| compound | space group | expt. | theory | result |
|---|---|---|---|---|
| orthorhombic MnVO<sub>4</sub> | Imma | - | Boltzmann equation in r2SCAN | Wigner coherence term as a fraction of the total lattice thermal conductivity at room temperature (r2SCAN, Boltzmann transport) 3.69 %; mean relative phonon linewidth at room temperature (BTE, r2SCAN) 1.67 % |
| RbNdTe4 | P4/nbm | - | Boltzmann equation in r2SCAN | Wigner coherence term as a fraction of the total lattice thermal conductivity at room temperature (r2SCAN, Boltzmann transport) 9.12 %; ratio of κ<sub>L</sub> in the most conductive direction to that in the least conductive at room temperature (Boltzmann transport, r²SCAN) 2.92; smallest eigenvalue of the κ<sub>L</sub> tensor at room temperature (r2SCAN-BTE) 0.48 W m⁻¹ K⁻¹; mean relative phonon linewidth at room temperature (BTE, r2SCAN) 2.59 %; orientationally averaged κ<sub>lat</sub> at room temperature from r2SCAN 1.1 W m⁻¹ K⁻¹ |
| orthorhombic BaH<sub>2</sub> (barium hydride) | Pnma | - | Boltzmann equation in r2SCAN | Wigner coherence term as a fraction of the total lattice thermal conductivity at room temperature (r2SCAN, Boltzmann transport) 4.00 %; ratio of κ<sub>L</sub> in the most conductive direction to that in the least conductive at room temperature (Boltzmann transport, r²SCAN) 1.11; smallest eigenvalue of the κ<sub>L</sub> tensor at room temperature (r2SCAN-BTE) 5.21 W m⁻¹ K⁻¹; mean relative phonon linewidth at room temperature (BTE, r2SCAN) 4.70 %; isotropic average of the lattice thermal conductivity tensor at room temperature (Boltzmann transport, r2SCAN meta-GGA) 5.46 W m⁻¹ K⁻¹ |
| ZrO2 | P42/nmc | thermal conductivity 2.3 W/(m K) (TZP ceramic) | Boltzmann equation in r2SCAN | Wigner coherence term as a fraction of the total lattice thermal conductivity at room temperature (r2SCAN, Boltzmann transport) 8.57 %; ratio of κ<sub>L</sub> in the most conductive direction to that in the least conductive at room temperature (Boltzmann transport, r²SCAN) 1.38; smallest eigenvalue of the κ<sub>L</sub> tensor at room temperature (r2SCAN-BTE) 4.41 W m⁻¹ K⁻¹; mean relative phonon linewidth at room temperature (r2SCAN) 5.1 %; orientationally averaged κ<sub>lat</sub> at room temperature from r2SCAN 5.53 W m⁻¹ K⁻¹ |